Calculated properties

formula & system & functional & result \\
\hline
the third transition state in the aqueous cleavage of the Si-O bond of Si(OH)3-OH by H3PO4 & 4 further explicit waters, etchant at 1 mol/L, associative path; at this point: Si-O breaks & ωB97M-V/SMD//B3LYP-D4 & Wiberg bond index of the Si–O bond to the leaving group 0.22; IAO partial charge of the central Si 1.90 e; IAO atomic charge on the departing O atom -0.73 e \\
second intermediate of Si-O bond breaking in the aqueous etching of SiO$_2$ by HF (modeled with the Si(OH)$_3$-OSi(OH)$_3$ cluster) & 6 further explicit waters, etchant at 1 mol/L, associative path; at this point: adduct & ωB97M-V/SMD//B3LYP-D4 & Wiberg bond index of the Si–O bond to the leaving group 0.36; IAO partial charge of the central Si 1.93 e; IAO atomic charge on the departing O atom -0.87 e; Si-F Wiberg bond order (new bond) 0.52 \\
Si(OH)$_3$-OSi(OH)$_2$F cluster model of SiO$_2$ at the first transition state of silicon–oxygen bond scission by HF$_2$⁻ in water & 3 further explicit waters, etchant at 1 mol/L, associative path; at this point: Si-F forms & ωB97M-V/SMD//B3LYP-D4 & Wiberg bond index of the Si–O bond to the leaving group 0.68; IAO partial charge of the central Si 1.93 e; IAO atomic charge on the departing O atom -1.02 e; WBI of the forming Si–F bond 0.20 \\
first intermediate in the aqueous cleavage of the Si-O bond of Si(NH2)3-OSiH3 (a cluster model of silicon oxynitride) by H2F3⁻ & 3 further explicit waters, etchant at 1 mol/L, associative path; at this point: adduct & ωB97M-V/SMD//B3LYP-D4 & Wiberg bond index of the Si–O bond to the leaving group 0.66; IAO partial charge of the central Si 1.80 e; IAO atomic charge on the departing O atom -1.02 e; Si-F Wiberg bond order (new bond) 0.48 \\